Simulation summary

bare Si0.5Ge0.5(100), with buckled dimers (p(2×2)), B2H6 adsorbed, 1.22 nm² cell by r2SCAN+rVV10 (remark: not checked against measurements; one random arrangement of the alloy) -> adsorption energy for molecular (undissociated) adsorption, negative if favorable -0.41 eV
clean (111) facet of Cu, (cyclopentadienyl)tris(dimethylamido)hafnium adsorbed on a full inhibitor layer of ethanethiol (bound by EtSH → C2H5S* + ½ H2; 6.1 per nm²), 1.48 nm² supercell by r2SCAN+rVV10 (remark: not checked against measurements) -> adsorption energy for molecular (undissociated) adsorption, negative if favorable -0.53 eV
SiOCH, modeled as methylated amorphous SiO2 with 2.8 Si-CH3 and 1.4 OH per nm², tricarbonyl(trimethylenemethane)ruthenium adsorbed on a full inhibitor layer of butyltrihydroxysilane (bound by Si(nBu)(OH)3 → SiC4H11O3* + H*; 2.8 per nm²), 1.45 nm² supercell by optB88-vdW//r2SCAN+rVV10 (remark: not checked against measurements; one patch of a glass that a learned potential made; the slab may have a lower form) -> adsorption energy for molecular (undissociated) adsorption, negative if favorable -0.82 eV
amorphous Al2O3 with 7.2 OH per nm², bis(ethylbenzene)molybdenum adsorbed on a full inhibitor layer of acetic acid (bound by AcOH + OH* → C2H3O2* + H2O; 5.4 per nm²), 1.11 nm² cell by HSE06-D3(BJ)//r2SCAN+rVV10 (remark: not checked against measurements; one patch of a glass that a learned potential made; the reference layer relaxed to a lower form; the slab has a lower form) -> adsorption energy for molecular (undissociated) adsorption, negative if favorable -0.79 eV
amorphous Ta2O5 with 4.7×10¹⁴ OH/cm², acetic acid adsorbed, 1.27 nm² supercell by optB88-vdW//r2SCAN+rVV10 (remark: not checked against measurements; one patch of a glass that a learned potential made; the slab has a lower form) -> adsorption energy for molecular (undissociated) adsorption, negative if favorable -1.59 eV
hydroxylated m-ZrO2(-111) with 4.5 × 10¹⁴ bridging OH/cm², bis(ethylcyclopentadienyl)ruthenium adsorbed on a full inhibitor layer of aniline (bound by aniline + OH* → C6H6N* + H2O; 2.3 per nm²), less one molecule per cell,, 1.33 nm² supercell by ωB97M-V//r2SCAN+rVV10 (remark: not checked against measurements) -> adsorption energy for molecular (undissociated) adsorption, negative if favorable -1.37 eV
clean (001) surface of C54-type TiSi2, tricarbonyl(trimethylenemethane)ruthenium adsorbed on a full inhibitor layer of pyridine (bound by pyridine → C5H4N* + H*; 3.8 per nm²), less one molecule per cell,, 1.57 nm² supercell by rev-vdW-DF2//r2SCAN+rVV10 (remark: not checked against measurements; the slab has a lower form) -> adsorption energy for molecular (undissociated) adsorption, negative if favorable -0.57 eV
a-Si3N4 with 4.3 NH2/nm² and 4.3 NH/nm², dicarbonyl(methylcyclopentadienyl)(nitrosyl)molybdenum adsorbed on a full inhibitor layer of acetic acid (bound by AcOH + NH2* → C2H3O2* + NH3; 4.3 per nm²), less one molecule per cell,, 1.16 nm² supercell by optB88-vdW//r2SCAN+rVV10 (remark: not checked against measurements; one patch of a glass that a learned potential made; the slab has a lower form) -> adsorption energy for molecular (undissociated) adsorption, negative if favorable -0.99 eV